Simulation summary

## Sc4Mo4B3C3 (P-1)
optB86b-vdW results
remark: doubtful: it includes the strain energy of another functional's geometry
mixing enthalpy with respect to C2/m Sc2Mo2C3 and C2/m Sc2Mo2B3: 9.699 meV atom⁻¹